First-principles data

Q: What does PBE0-D3(BJ)/SMD//B3LYP-D4 give for aqueous-phase Ge–F scission of Ge(OH)3-F by H3PO4 (associative pathway, 3 additional explicit waters, etchant concentration 1 mol/L) (remark: this method missed its lab check)?
A: The Gibbs free energy of the intermediate (adduct) relative to the separated reactants at 25 °C is -9.1 kJ/mol.

Task: estimate the ωB97M-V/SMD//B3LYP-D4 result for OH⁻-induced splitting of Ga(OH)2(H2O)-AsH2 (GaAs model cluster) at its Ga–As bond under aqueous conditions (1 extra explicit H2O, 1 M etchant, hydrolysis) (remark: this method missed its lab check; includes the metal's uptake of water; the metal may hold too few waters; with so few waters the separated reactants lie too high, so the etchant seems too reactive).
Answer: relative Gibbs energy of the intermediate with respect to the separated reactants, with the bond broken and no new group other than water on the metal, at 25 °C 6.4 kJ/mol